r2SCAN meta-GGA run on Ag₄In₃ (I4/mmm) finished: density = 9.19 g/cm³, energy above competing phases = 44 meV/atom, cohesive energy = 2.68 eV/atom, states at Fermi level = 0.29 per eV per atom
r2SCAN meta-GGA run on SrTiN₂ (P4/nmm) finished: density = 4.68 g/cm³, energy above competing phases = -134 meV/atom, cohesive energy = 5.62 eV/atom
r2SCAN meta-GGA run on TaWCuAl₃ (P6₃mc) finished: density = 9.84 g/cm³, energy above competing phases = 17 meV/atom, cohesive energy = 5.38 eV/atom, states at Fermi level = 0.25 per eV per atom
r2SCAN+rVV10 run on Na₅InTe₃ (Pnma) finished: density = 3.72 g/cm³, energy above competing phases = 85 meV/atom, cohesive energy = 2.65 eV/atom
r2SCAN+rVV10 run on Na2Ge2Se5 (Pna21) finished: density = 4.11 g/cm³, energy above competing phases = -14 meV/atom, cohesive energy = 3.36 eV/atom [observed: Na2Ge2Se5 (orthorhombic, first modification): density = 4.07 g/cm³ (X-ray density)]
B3LYP run on Cu₁₆Zn₈ThGe₇S₃₂ (P4̄2m) finished: density = 4.24 g/cm³, energy above competing phases = 29 meV/atom
r2SCAN meta-GGA run on Ru₂NbSn (I4/mmm) finished: density = 10.71 g/cm³, energy above competing phases = 21 meV/atom, cohesive energy = 5.89 eV/atom, states at Fermi level = 0.42 per eV per atom
r2SCAN+rVV10 run on CsKSi₂ (C2/c) finished: density = 2.71 g/cm³, energy above competing phases = 21 meV/atom, cohesive energy = 2.98 eV/atom